Simulation summary

RPBE on rescaled r2SCAN geometries run on Os2Al3 (space group I4/mmm, #139), suspended (101)-oriented film, 1.27 nm in thickness,, 21 atomic layers, symmetric Al termination, as-cut d12 = 0.59 Å to the subsurface Al layer, T = 300 K, I ∥ [1-1-1] (remark: not checked against measurements; functionals differ widely on its moments) finished: ballistic conductance per width G/W at -0.2 eV relative to the Fermi level = 4.53 G₀/nm, ballistic conductance per width G/W at -0.1 eV relative to the Fermi level = 4.71 G₀/nm, ballistic conductance per width G/W at +0.1 eV relative to the Fermi level = 3.76 G₀/nm, ballistic conductance per width G/W at +0.2 eV relative to the Fermi level = 3.24 G₀/nm
r2SCAN run on copper dialuminide (space group I4/mcm, #140), suspended (110)-oriented film, 0.99 nm in thickness,, 9 atomic layers, Al termination on both faces, as-cut d12 = 1.35 Å to the subsurface Al layer, ordered Cl overlayer on the top face, coverage 4.9 atoms nm⁻², T = 300 K, I ∥ [1-1-1] (remark: not checked against measurements) finished: ballistic conductance per width G/W at -0.2 eV relative to the Fermi level = 7.22 G₀/nm, ballistic conductance per width G/W at -0.1 eV relative to the Fermi level = 7.24 G₀/nm, ballistic conductance per width G/W at +0.1 eV relative to the Fermi level = 6.28 G₀/nm, ballistic conductance per width G/W at +0.2 eV relative to the Fermi level = 5.97 G₀/nm